First-principles data

PET-OMat-S (machine-learned potential) predicts that AlIn2P3 [P6322] (remark: doubtful: the cell and its end members may not have kept one structure) has an energy of mixing from AlP and InP in the P63/mmc structure of 70.96 meV/atom.